B2GP-PLYP-D3(BJ)//ωB97X-D3(BJ) run on dissociative attachment of a free electron to InOBr (gas phase, products InBr⁻ and O) (remark: not checked against measurements) finished: minimum energy thermochemically required for the reaction at 0 K = 1.74 eV
PBEsol ΔSCF on r2SCAN+rVV10 geometries run on bare non-crystalline InGaZnO4, Cl atom (bonded to In, and to Zn of the surface) of intact adsorbed InCl3, adsorbed at a surface density of 0.86 × 10¹⁴ per cm² (remark: its lab check passed, but had no case like this; one small patch, and a learned potential made the glass) finished: Cl 2p3/2 core-electron binding energy (CEBE) from the adsorbate-free substrate's vacuum level on a scale anchored to one measured line = 204.70 eV
r2SCAN run on a-In–Ga–Zn–O with cation ratio In:Ga:Zn = 2:3:1, O atom (neighbours Ga at 1.87 Å (which has 4 O), Zn at 1.93 Å (4 O), Zn at 1.95 Å (4 O), In at 2.41 Å (5 O); 2.82 Å from the defect) at an O vacancy (charge +1; the missing O was bonded to 2 In, 1 Ga and 1 Zn; nearest metals In at 1.9 Å, Zn at 2.2 Å, In at 2.4 Å, Ga at 2.6 Å and Ga at 3.7 Å) (remark: not checked against measurements; a learned potential made the glass; it may ionize in a larger cell; this form is never the stable one in HSE06) finished: one-third of the trace of the ¹⁷O hyperfine tensor = -115 MHz, ¹⁷O hyperfine coupling A_xx (smallest-magnitude principal value) = -105 MHz, ¹⁷O HFC tensor principal value of intermediate magnitude = -105 MHz, ¹⁷O hyperfine principal value (largest in magnitude) = -135 MHz
LDA on r2SCAN+rVV10 geometries run on B in place of Al at the 180° domain wall on (10-10) in wurtzite AlN, the zigzag inversion boundary IDB*, charge 0, one defect per 185 Å² of wall, wall moving held flat (remark: not checked against measurements) finished: ΔE‡ of the domain-wall step through the defect, easier direction = 5.492 eV, barrier to the wall stepping through the defect in the less favourable direction = 5.539 eV, overall energy barrier for the domain wall to pass the defect, easier direction = 5.936 eV, overall migration barrier of the domain wall past the defect in the harder direction = 5.936 eV, domain-wall propagation barrier in the absence of the defect, at equal wall area = 5.791 eV
ωB97M-V//ωB97X-D3(BJ) run on H atom loss from gas-phase CH2FCH=CH2 to form CH2FCHCH, parent molecule: 3-fluoropropene (remark: not checked against measurements) finished: bond strength (BDE, 0 K) = 4.76 eV
transition-state theory on r2SCAN+rVV10 run on clean (100) surface of TiN, reaction Ru(PhEt)(Et-chd) → Ru(PhEt)* + Et-chd* (Ru(PhEt)(Et-chd) = (1-ethyl-1,4-cyclohexadiene)(ethylbenzene)ruthenium) at a full inhibitor layer of pyridine (bound by pyridine → C5H4N* + ½ H2; 4.5 per nm²), less one molecule per cell,, lateral cell area 1.78 nm², under 10 Pa of gas (remark: not checked against measurements; from a constrained structure, not a true saddle; its electronic state is in doubt; with estimated vibrations) finished: Arrhenius activation energy at 250 °C, relative to the adsorbed state = 4.40 eV, log₁₀ of the Arrhenius prefactor for the surface reaction starting from the adsorbed state, in s⁻¹, at 250 °C = 13.9, log10 of the forward rate constant from the adsorbed state (s⁻¹) at 250 °C = -28.5
HSE06 run on β-Si3N4 (P63/m), Y on Si's site, in its lowest form at each charge (remark: not checked against measurements) finished: trap level E_t − E_v (0/-) = 0.65 eV, pressure dependence of the (0/-1) level above E_V, d(E_T − E_V)/dP = 0 meV/GPa, linear pressure coefficient of E_CBM − ε(0/-1) = 13 meV/GPa
binary-encounter-Bethe (BEB) theory on Hartree-Fock orbitals with an ωB97M-V threshold run on gaseous AsH2(SMe), name: (methanethiolato)arsine (remark: not checked against measurements) finished: Maxwellian electron-impact ionization rate coefficient at T_e = 2 eV = 5e-16 m³/s, Maxwellian electron-impact ionization rate coefficient at T_e = 3 eV = 3.6e-15 m³/s, Maxwellian electron-impact ionization rate coefficient at T_e = 5 eV = 2e-14 m³/s, Maxwellian electron-impact ionization rate coefficient at T_e = 10 eV = 9.3e-14 m³/s
HISS run on regular O atom near the a-Al2O3/a-InGaZn4O7 interface, 5.1 Å into the amorphous Al2O3 from interface 2, total charge +1, reaction: O-H → H on another O, sought towards the channel's middle (remark: one path at one site in one model; the products have a lower arrangement; not checked against measurements) finished: backward barrier = 0.71 eV, reaction energy (negative = exothermic) = 0.98 eV
ωB97M-V//ωB97X-D3(BJ) run on electron-capture-induced dissociation of vapor-phase Si(NiPr2) into NiPr2 and Si⁻ (remark: not checked against measurements) finished: minimum energy thermochemically required for the reaction at 0 K = 2.60 eV
CCSD(T)//PBE0-D3(BJ) run on the gas-phase reaction TiCl3(OSiH3) → TiCl2(OSiH3) + Cl finished: bond-breaking enthalpy at 298 K = 385.0 kJ/mol
HISS run on N on O's site in amorphous In-Ga oxide (In:Ga = 3:1) (remark: a learned potential made the glass; not checked against measurements, and a related check on crystals missed; a single hole may be bound too weakly) finished: standard deviation over sites of the effective correlation energy U = 0.67 eV
ωB97M-V//r2SCAN+rVV10 run on β-ZrF4(100), reaction Zr* + 4 F* + 2 THF(g) → Zr vacancy + ZrF4(THF)2(g) at a top Zr atom (originally bonded to 6 F), 1.54 nm² cell (remark: not checked against measurements) finished: overall ΔE per removed atom = 1.52 eV
r2SCAN ΔSCF run on amorphous In-Ga-Zn oxide (In:Ga:Zn = 1:1:2), In atom (with a share of the trapped electrons; neighbours O at 2.18, 2.19, 2.31 and 2.32 Å; nearest metal In at 2.89 Å; 3.76 Å from the defect) at interstitial H (charge -1; as a hydroxyl; nearest metals Ga at 2.3 Å, Zn at 2.4 Å, Zn at 2.5 Å, Zn at 2.5 Å and In at 3.1 Å) (remark: not checked against measurements; a learned potential made the glass; it may ionize in a larger cell; metals trap two of the electrons, and in HSE06 such forms are almost never as stable as charge +1; without the cell's charged background, about 0.2 eV higher per unit of positive charge) finished: ΔE_B(In 3d) with respect to the pristine-film In average = -0.63 eV
transition-state theory on optB88-vdW//r2SCAN+rVV10 run on OH-terminated amorphous Ta2O5 (4.7 OH nm⁻²), reaction O-H* + MoCl5 → O-MoCl4* + HCl at a full inhibitor layer of (dimethylamino)trimethylsilane (bound by SiMe3(NMe2) + H* → SiC3H9* + C2H7N; 3.9 per nm²), less one molecule per cell,, lateral cell area 1.27 nm², under 10 Pa of gas (remark: not checked against measurements; from a constrained structure, not a true saddle; one patch of a glass that a learned potential made; the slab has a lower form; the true top may be higher; with estimated vibrations) finished: Arrhenius activation energy at 400 °C, relative to the adsorbed state = 1.34 eV, log10 of the forward rate constant from the adsorbed state (s⁻¹) at 400 °C = 2.4, log10 of the reaction probability per impingement at T = 400 °C = -10.2
r2SCAN + a Boltzmann size-effect model run on WC-type tantalum nitride, (0001) single crystal, transport along [11-20], fully diffuse surface scattering (p = 0) (remark: not checked against measurements; its bulk resistivity comes from a calculation that missed its lab check) finished: electrical resistivity at T = 295 K for a square cross-section interconnect line with 5 nm width = 377 micro-ohm cm, electrical resistivity at T = 295 K for a square cross-section interconnect line with 10 nm width = 211 micro-ohm cm, electrical resistivity at T = 295 K for a square cross-section interconnect line with 20 nm width = 124 micro-ohm cm
r2SCAN+rVV10//rev-vdW-DF2 run on breakdown of SiI2CH3 already adsorbed on copper (111) into CH3* and SiI2* (remark: the same calculation in rev-vdW-DF2 missed its lab check; the barrier may be too low, as DFT didn't follow the whole path) finished: activation barrier relative to the adsorbed reactant = 1.45 eV
B2GP-PLYP-D3(BJ)//ωB97X-D3(BJ) run on gas-phase dissociation Nb(NMe2)4 → Nb(NMe2)3 + NMe2 (remark: not checked against measurements) finished: bond strength (BDE, 0 K) = 3.70 eV
HSE06-D3(BJ) on r2SCAN+rVV10 geometries run on F/V_C-graphene (one F atom, single vacancy, free-standing sheet) (remark: r2SCAN+rVV10 missed the one such barrier measured; partly strain, at r2SCAN+rVV10's lattice constant) finished: transition-state energy for permeation relative to the free atom = -1.59 eV, energy relative to ½ F2 (at the transition state for passing through) = -0.83 eV
ωB97M-V//ωB97X-D3(BJ) run on the gas-phase dissociative ionization e⁻ + CrF4 → CrF3⁺ + F + 2 e⁻ (remark: not checked against measurements) finished: minimum energy thermochemically required for the reaction at 0 K = 15.14 eV
optB88-vdW//rev-vdW-DF2 run on C overlayer of adatoms on Si-terminated CoSi2(111), simulation cell of 1.12 nm² in the surface plane (remark: not checked against measurements; the surface itself rearranges; at best metastable in rev-vdW-DF2; may be far too high, as forms that rebuild the surface were set aside) finished: mean energy of formation per adsorbate from CH4(g) and H2(g) at 11.7 per nm² = 2.46 eV
r2SCAN ΔSCF run on C-type yttria, substitutional Si on the Y site (Si_Y), charge -1, on the Y site with 6 O at 2.25 to 2.33 Å, atom: Y with 6 O at 2.25 to 2.47 Å and 1 Si at 2.90 Å, 2.9 Å from the defect (remark: such values missed their lab check, which had only other elements) finished: Y 3d XPS chemical shift vs. the equivalent site in the defect-free crystal = -0.54 eV, Y 3d core-level binding energy shift relative to the average over Y sites in the perfect crystal = -0.46 eV, initial-state Y 3d binding-energy shift with respect to the corresponding site in the pristine crystal = -0.20 eV, screening contribution to the Y 3d binding-energy shift with respect to the corresponding site in the pristine crystal = -0.34 eV
BEEF-vdW on rev-vdW-DF2 geometries run on bare monoclinic WO3(001), ordered monolayer of the phosphonic acid C12H27O3P (R-PO(OH)2 → RPO3H* + H*, R = dodecyl, H* on a surface anion), 1.84 molecules per nm², 1 per cell (remark: not checked against measurements; protons moved, so the layer isn't quite the equation's product) finished: reaction energy per molecule relative to the uncoated surface and gas-phase molecules (negative = favorable) = -2.30 eV
a collision-limit estimate on PBE0-D3(BJ) with Lindemann falloff run on the gas-phase reaction RuCl4 → RuCl3 + Cl (remark: not checked against measurements; a ground state's spin is unsure; the products need a change of spin) finished: upper bound on the rate constant as log10(k/s⁻¹), 300 °C, 100 Pa N2 = -6.5